Computed values

* stannite-type Cu2FeGeS4, Ga_Ge center, substituted fraction x = 1/4: PET-OMat-S (machine-learned potential) substitutional energy -0.96 eV
* Cs2PtC2 in P-3m1, Au_Pt center, substituted fraction x = 1/6: PET-OMat-S (machine-learned potential) substitutional energy 0.83 eV
* Zr2SSe2Te in P3m1, Bi_Te center (site 2 of 2), substituted fraction x = 1/8: r2SCAN+D3(BJ) substitutional energy 1.43 eV
* InAlNSb in R3m, Si_N center, substituted fraction x = 1/7: MACE-MPA-0 (machine-learned potential) substitutional energy 0.72 eV
* copper diphosphide in P21/c, Zn_Cu center, substituted fraction x = 1/8: GGA-PBE substitutional energy 0.75 eV
* palladium ditelluride in Pa-3, Cu_Pd center, substituted fraction x = 1/8: GGA-PBEsol substitutional energy 0.95 eV
* NbWS2Se2 in P-6m2, F_S center, substituted fraction x = 1/8: rev-vdW-DF2 (remark: doubtful: it includes the strain energy of another functional's geometry) substitutional energy -1.83 eV
* Pt3SSe5 in P3m1, Cl_S center, substituted fraction x = 1/4: PET-OMat-S (machine-learned potential) (remark: doubtful: it includes the strain energy of another functional's geometry) substitutional energy 0.01 eV
* ordered Sr0.5Ca0.5F2 in P4/mmm, Lu_Ca center, substituted fraction x = 1/4: PET-OMat-S (machine-learned potential) substitutional energy 1.74 eV
* ZrSiC2 in P3m1, Ga_Si center (site 2 of 2), substituted fraction x = 1/8: MACE-MPA-0 (machine-learned potential) substitutional energy 0.91 eV
* Ba2TiSnO6 in Fm-3m, Bi substituting for Sn, 1 in 4: r2SCAN meta-GGA substitutional energy 3.22 eV
* HfSn2GeO8 in Immm, Al_Sn center, substituted fraction x = 1/4: GGA-PBEsol (remark: doubtful: it includes the strain energy of another functional's geometry) substitutional energy -1.71 eV
* Sc6MgCdC2 in Fm-3m, Ga_Mg center, substituted fraction x = 1/4: PET-OMAD-S (machine-learned potential) substitutional energy -1.74 eV
* ordered MoS0.5Se1.5 in P3m1, Sb_Se center (site 2 of 3), substituted fraction x = 1/12: GGA-PBE (remark: doubtful: it includes the strain energy of another functional's geometry) substitutional energy 1.83 eV
* MoPt2Si3 in Pmc21, Ga_Si center (next to 1 Mo, 5 Pt and 2 Si), substituted fraction x = 1/12: r2SCAN+SOC (remark: doubtful: it includes the strain energy of another functional's geometry) substitutional energy 0.14 eV
* TiNbSi2 in Immm, Ta_Nb center, substituted fraction x = 1/8: GGA-PBE substitutional energy 0.23 eV